{"compound": "RbTlMnO4", "space_group": "P1", "method": "PBE+U", "volume per atom [A^3/atom]": 21.4}
{"compound": "Ag2Sc2TeSe3", "space_group": "Fmm2", "system": "lattice parameters set to Ag2In2TeSe3 values", "method": "r2SCAN meta-GGA", "calculated minimum direct band gap [eV]": 1.548}
{"compound": "BaSrTi2O6", "space_group": "I4mm", "method": "GGA-PBE", "remark": "doubtful: the cell's symmetry or starting geometry may have kept it from a lower structure", "CBM effective mass [m0]": 0.64}
{"compound": "YAl5N6", "space_group": "P-3m1", "system": "P = 4 GPa", "method": "PET-MAD-S 1.6 (machine-learned potential)", "volume per atom [A^3/atom]": 9.1}
{"compound": "HfPtSe2Te2", "space_group": "P2/m", "method": "DFT-LDA", "density of states within about 0.2 eV of the Fermi energy [states/eV per atom]": 0.272}
{"compound": "Pb4SnS2Te3", "space_group": "C2/m", "system": "biaxial ε∥ = -0.5%, (001) plane", "method": "HSE06 hybrid DFT", "calculated VBM–CBM gap [eV]": 0.36}
{"compound": "Co3Al", "space_group": "Immm", "method": "GGA-PBE", "mass per unit volume [g/cm³]": 7.324, "mean nearest-neighbor separation [Å]": 2.458, "a-axis lattice constant [Å]": 2.889, "b lattice parameter [Å]": 3.978, "cell parameter along the c axis [Å]": 8.041, "mean bond length between the Al site and its 12 nearest neighbours [Å]": 2.587}
{"compound": "Pb3SrNb2O9", "space_group": "P-3m1", "method": "MACE-MPA-0 (machine-learned potential)", "volume per atom [A^3/atom]": 16.4}
{"compound": "SC16 gallium monoarsenide", "space_group": "Pa-3", "measured": "GaAs (F-43m): bulk modulus 75.5 GPa (300 K, adiabatic)", "method": "PET-OMat-S (machine-learned potential)", "incompressibility [GPa]": 56}
{"compound": "MoN", "space_group": "P63mc", "method": "r²SCAN+rVV10", "density of states within about 0.2 eV of the Fermi energy [states/eV per atom]": 0.677, "average band velocity magnitude at EF [10⁵ m/s]": 3.963}
{"compound": "KV2O5", "space_group": "Pmmn", "method": "PBE+U", "maximum local spin moment [Bohr magnetons]": 0.650}
{"compound": "ZrTi4Nb3N8", "space_group": "R3m", "system": "P = 5 GPa", "method": "DFT-LDA", "density of states within about 0.4 eV of the Fermi energy [states/eV per atom]": 0.386}